Calculated properties

Within PBE0-D3(BJ)/SMD//B3LYP-D4, HF2⁻-induced splitting of Zr(OH)3-OZr(OH)3 (ZrO2 model cluster) at its Zr–O bond under aqueous conditions (3 additional explicit H₂O, etchant at 1 mol L⁻¹, path starting with binding of the new group at the metal center) (remark: this method missed its lab check; the change with temperature is unreliable; the metal has fewer neighbors than in many solids, so may react far more easily than its film; the metal may hold too few waters; ωB97M-V's barriers on metals are below measured ones; forms with a further bridge, which can be much lower, were left out) is found to have a log10 of the per-bond transition state theory rate in s⁻¹ at 80 °C in 1 M etchant of 5.7. the reaction NiCp2(g) + 20 N2O(g) → Ni(s) + 10 CO2(g) + 5 H2(g) + 20 N2(g) was studied in ωB97M-V with measured sublimation enthalpies (remark: this method missed its lab check), where its ΔH(298 K) of reaction equals -61.79 eV. The reaction In-O + H2 → In-H + H-O of one molecule with one In-O bond in vitreous InGaZnO4 (at one 2.2 Å bond chosen for a low-lying TS, where the attacked In has 5 O neighbors and the leaving O has 2 Zn and 2 In, at 103°, 104° and 105° to the bond) was studied in rev-vdW-DF2 on r²SCAN+rVV10 geometries (remark: barely checked against measurements; a learned potential made the glass; other bonds change too; probably about 0.2 eV too low, to judge by coupled cluster on molecules; the search is unsure in glasses with a metal; reducing the cations instead may be far more favourable; next to no barrier is left with zero-point energy), where its activation energy relative to the molecule's lowest-energy state next to the bond equals 0.01 eV. Within r²SCAN, an O atom (bonded to 2 In and 1 Ga at 1.82 to 2.22 Å) in amorphous oxide with a metal composition of In:Ga:Zn = 4:1:1 (no defects, quench #7) (remark: such values missed their lab check; a learned potential made the glass) is found to have a ¹⁷O C_Q of 4.69 MHz and an EFG tensor asymmetry of 0.39. Within r²SCAN, a Mo substitutional on Si in dinickel silicide (Pnma) (remark: not checked against measurements) is found to have a solution energy of Mo relative to bulk Mo and bulk Si of 2.88 eV. Within HSE06 on r²SCAN+rVV10 geometries, γ-polytype InSe (R3m) where P occupies 3.12% of the Se sites, dopant density 5.3 × 10²⁰ cm⁻³ (bulk, supercell with neutral dopants, site next to 3 In in the lower (−z) half-layer, fixed undoped r2SCAN+rVV10 lattice, Wyckoff site symmetry 3m, spin-orbit coupling omitted) (remark: this method missed its lab check; another form is close in energy, and other methods may prefer it) is found to have an optical bandgap increase with EF lowered rigidly in the undoped host bands to give the same hole count of 0.624 eV, a rigid-band m*_opt of the dopant-free host at matched hole concentration of 0.529 m₀ and an unscreened ħω_p (undoped host, rigid bands, same hole concentration) of 1.18 eV. SiH3Cl(ads) → SiH2Cl(ads) + H(ads) on Mo3Si(110) (Si termination, O precoverage 17.0 nm⁻²) (in-plane cell area 1.35 nm²) was studied in r²SCAN+rVV10//rev-vdW-DF2 (remark: the same calculation in rev-vdW-DF2 missed its lab check on clean surfaces' barriers; the layer has a lower arrangement that the search missed; the surface itself rearranges; counts from the reactant's rearranged layer; the top may be too high, as its layer is in a higher form than the reactant's; the search may have missed a lower arrangement of the layer; may include a further rebuilding of the surface; only an estimate, as no saddle converged), where its apparent activation energy relative to the gas-phase reactant equals 4.27 eV. Within B3LYP-D4/C-PCM, the second transition state in the aqueous cleavage of the Si-O bond of Si(OH)2F-OH by OH⁻ (3 further explicit waters, etchant at 1 mol/L, associative path; at this point: Si-O breaks and 2 H transfers) is found to have a Si–O_LG distance (LG: leaving group) of 2.148 Å and an imaginary frequency magnitude of 208 cm⁻¹.